DFT results

Compound	Space group	Theory	Resistivity times mean free path along worst axis [×10⁻¹⁶ Ω m²]
Zr2Co3Ge	R-3m	DFT (r2SCAN)	18.3